Simulation summary

| Crystal | Symmetry | Case | Theory | Workfunction [eV] |
|---|---|---|---|---|
| Ta7Cr6 | R-3m | (10-11) surface, 12.6 Å film | HSEsol | 4.16 |